| formula | symmetry | system | method | remark | result |
|---|---|---|---|---|---|
| orthorhombic LaAlTa2O8 | Cmmm | - | r2SCAN meta-GGA | - | hole effective mass m_h* harmonically averaged over directions 2.823 mₑ |
| orthorhombic ZrCu2In | Pmmm | - | DFT (PBEsol) | - | compression modulus 115 GPa |
| orthorhombic RbNa2H3 | Immm | uniaxially strained by +1.5% along [001], zero transverse strain | r2SCAN0 | - | calculated bandgap energy 5.02 eV |
| Mn2AlSi | Immm | - | DFT (PBEsol) | - | DOS within ~0.4 eV of E_F 0.607 states/eV per atom; spin polarization P close to the Fermi level -40.29 %; maximum local spin moment 1.984 μB |
| monoclinic Mo2WRu3Ni6 | C2/m | (001) plane strained biaxially by -2.4% | vdW-DF2 | - | DOS within ~0.4 eV of E_F 0.990 states/eV per atom; strain-induced change in total energy 22.23 meV atom⁻¹; average of the two in-plane principal stresses (tension taken as positive) -11.07 GPa |
| cubic Pd3Rh | Pm-3m | - | PBEsol+SOC | doubtful | mean Fermi velocity ⟨v_F⟩ 2.581 10⁵ m/s |
| cubic BaLu2O4 | Fd-3m | - | DFT (PBEsol) | - | static ε_r 16.7 |
| tetragonal BaCu2BP | I4mm | - | DFT (PBEsol) | - | DOS within ~0.2 eV of E_F 0.435 states/eV per atom; free-carrier plasma energy averaged over all directions 4.187 eV; in-plane Drude plasma frequency 4.762 eV; intraband plasma energy for polarisation parallel to the c axis 2.691 eV; directionally averaged resistivity–mean free path product 15.25 10⁻¹⁶ Ω m²; ρλ figure of merit for basal-plane transport 11.98 10⁻¹⁶ Ω m² |
| tetragonal TaVSn2 | I4mm | at 3 GPa | HISS | - | DOS within ~0.2 eV of E_F 0.412 states/eV per atom; mean Fermi velocity ⟨v_F⟩ 3.155 10⁵ m/s |
| orthorhombic In3AlP2As2 | Amm2 | - | DFT (PBEsol) | - | volume 25.3 Å³ per atom |
| ε-dititanium nitride | P42/mnm | - | PET-OMat-S (machine-learned potential) | - | wavenumber of the lowest-lying optical phonon at the Brillouin zone centre (negative if imaginary) 231.4 cm-1 |
| tetragonal MgLi2SnTe4 | I-4 | - | rev-vdW-DF2 | - | volume 32.9 Å³ per atom |
| hcp Al | P63/mmc | - | DFT-LDA | without LO-TO splitting | top zone-centre optical mode 319 cm-1 |
| orthorhombic Y2ScInN4 | Cmmm | (001) plane strained biaxially by -1.2% | LAK | - | calculated minimum direct energy gap 1.461 eV |
| In3P2As | Imm2 | - | PET-MAD-S 1.6 (machine-learned potential) | - | formation energy -0.38 eV atom⁻¹ |
| orthorhombic SnSi5 | Imm2 | - | DFT-LDA | doubtful: it includes the strain energy of another functional's geometry | formation energy 0.07 eV atom⁻¹ |
| LaYInAl | F-43m | - | rev-vdW-DF2 | - | DOS within ~0.2 eV of E_F 0.462 states/eV per atom; mean Fermi velocity ⟨v_F⟩ 4.614 10⁵ m/s; arithmetic mean of the Voigt and Reuss shear moduli 25.97 GPa; aggregate Young's modulus Y (VRH) 67.54 GPa; C11 70.16 GPa; C12 49.44 GPa |
| rhombohedral InAlS3 | R3c | - | DSH | - | calculated bandgap energy 2.80 eV |
| trigonal RbMgSbI6 | P312 | at 8 GPa | r2SCAN meta-GGA | without LO-TO splitting | top zone-centre optical mode 276 cm-1 |
| Mg3MnSe2Te2 | R3m | - | HSE06 hybrid DFT | not the ground state | volume 29.7 Å³ per atom |
| Cs2CaTeS | Ima2 | - | DFT (PBEsol) | - | formation energy -1.36 eV atom⁻¹ |
| rhombohedral VNbMoP3 | R3 | - | DFT (PBEsol) | - | DOS within ~0.2 eV of E_F 0.488 states/eV per atom |
| monoclinic YHSSe | P21/m | - | DFT-LDA | - | formation energy -1.43 eV atom⁻¹ |
| rhombohedral ZnCd4S2Se3 | R3m | ε_biax = +2% in the (0001) plane, all other strains zero | HSE06 hybrid DFT | without LO-TO splitting | top zone-centre optical mode 285 cm-1 |
| trigonal Hg3SSe2 | P3m1 | at 2 GPa | PET-OMat-S (machine-learned potential) | - | volume 28.3 Å³ per atom |
| GeSi7 | P3m1 | -1.5% biaxial strain in the (10-10) plane | DFT-LDA | - | volume 19.6 Å³ per atom |
| Ca3PbS4 | P4/mmm | - | r2SCAN meta-GGA | - | calculated bandgap energy 1.49 eV |
| tetragonal AlInO2 | I4mm | under uniaxial strain of +2% in the [110] direction | r2SCAN meta-GGA | - | ⟨ε_⊥⟩ -0.314 % |
| HfZrSn2Te8 | I-4m2 | - | HSE06 hybrid DFT | - | formation energy -0.39 eV atom⁻¹ |
| orthorhombic Sr3PbO4 | Amm2 | - | SevenNet-0 (machine-learned potential) | - | volume 18.1 Å³ per atom |
| tetragonal BeZnSe2 | I-42d | - | PBEsol+D3(BJ) | - | calculated bandgap energy 2.42 eV |
| trigonal ZrPtS3Te | P3m1 | - | SCAN | - | DOS within ~0.2 eV of E_F 0.166 states/eV per atom |